Compound, System, Theory, Remark, Result
bare (10-10) face of GaN, "surface Ga atom (bonded to 3 N, and to O of the adsorbate; level with the adsorbate-free surface's top heavy atom) beside intact adsorbed acetic acid, adsorbed at an areal density of 1.01/nm²", PBEsol ΔSCF on r2SCAN+rVV10 geometries, "its lab check passed, but had no case like this; at best metastable, as a reacted form is lower", Ga 2p3/2 relative binding energy (substrate line set to zero) 0.30 eV
amorphous InGaZnO4 bearing 6.9 OH groups per square nanometer, "surface Ga atom (bonded to 4 O, and to N of the adsorbate; 1.0 Å below the adsorbate-free surface's top heavy atom) beside the adsorbed product of the step O-H* + Hf(NMe2)4 → O-Hf(NMe2)3* + HNMe2, adsorbed at an areal density of 0.86/nm²", HSE06 ΔSCF on r2SCAN+rVV10 geometries, "its lab check passed, but had no case like this; one small patch, and a learned potential made the glass; the surface is metastable, as it has a lower form; the product may have lower forms", Ga 2p3/2 relative binding energy (substrate line set to zero) 0.17 eV
Si(100)-(2×1) with the dangling bond of every dimer atom saturated by one Cl, "Ga atom (in C4H10Ga; bonded to 2 C, and to Cl of the surface) of reacted GaEt3 (split into C4H10ClGa (with Cl from the slab, with no bond to the surface) and C2H5 (on Si)), adsorbed at an areal density of 0.85/nm²", r2SCAN ΔSCF on r2SCAN+rVV10 geometries, not checked against measurements; other products may be lower, core-level Ga 2p3/2 binding-energy shift (relative to Ga bonded to 3 C in gaseous GaEt3) -0.14 eV; initial-state part of the Ga 2p3/2 shift (relative to Ga bonded to 3 C in gaseous GaEt3) 0.89 eV; final-state (screening) part of the Ga 2p3/2 shift (relative to Ga bonded to 3 C in gaseous GaEt3) -1.03 eV
β-Si3N4(0001) surface with 6.0 NH2 and 6.0 NH groups per nm², "Ga atom (in C4H10Ga; bonded to 2 C, and to 2 N of the surface) of the adsorbed product of the step N-H* + GaEt3 → N-GaEt2* + C2H6, adsorbed at an areal density of 0.67/nm²", HSE06 ΔSCF on r2SCAN+rVV10 geometries, not checked against measurements; the product may have lower forms, core-level Ga 2p3/2 binding-energy shift (relative to Ga bonded to 3 C in gaseous GaEt3) -2.43 eV
"trimethylsilylated α-cristobalite SiO2(101) (2.4 OSiMe3/nm², 2.4 OH/nm²)", "Ga atom (bonded to 3 C, and to O of the surface) of intact adsorbed GaMe3, adsorbed at an areal density of 0.61/nm²", r2SCAN ΔSCF on r2SCAN+rVV10 geometries, not checked against measurements; one of several forms of this termination, Ga 2p3/2 BE shift vs. Ga with 3 C neighbors in gaseous Me3Ga -1.86 eV; initial-state part of the Ga 2p3/2 shift (relative to Ga bonded to 3 C in gaseous GaMe3) -0.89 eV; final-state (screening) part of the Ga 2p3/2 shift (relative to Ga bonded to 3 C in gaseous GaMe3) -0.97 eV
(2×2)-O_fcc/Ir(111) at θ_O = 0.25, "Ga atom (in C2H5Ga; bonded to C, and to O and 2 Ir of the surface) of reacted GaEt3 (split into C2H5Ga (on Ir and O), C2H5 (on O) and C2H5 (on Ir)), adsorbed at an areal density of 0.98/nm²", PBEsol ΔSCF on r2SCAN+rVV10 geometries, not checked against measurements; other products may be lower, "core-level Ga 2p3/2 binding-energy shift (relative to Ga bonded to 3 C in gaseous GaEt3, after adding the adsorbate-free surface's work function) -0.87 eV"
"OH-terminated m-HfO2(-111) (terminal OH: 2.3 nm⁻², bridging OH: 2.3 nm⁻²)", "Ga atom (bonded to 3 C, and to O of the surface) of intact adsorbed GaMe3, adsorbed at an areal density of 0.76/nm²", PBEsol ΔSCF on r2SCAN+rVV10 geometries, not checked against measurements, Ga 2p3/2 BE shift vs. Ga with 3 C neighbors in gaseous Me3Ga -1.93 eV
adsorbate-free Mo (110) facet, "Ga atom (in CH3Ga; bonded to C, and to 4 Mo of the surface) of reacted GaMe3 (split into CH3Ga (on Mo) and 2 × CH3 (on Mo)), adsorbed at an areal density of 0.89/nm²", PBEsol ΔSCF on r2SCAN+rVV10 geometries, not checked against measurements; other products may be lower, "core-level Ga 2p3/2 binding-energy shift (relative to Ga bonded to 3 C in gaseous GaMe3, after adding the adsorbate-free surface's work function) -2.48 eV"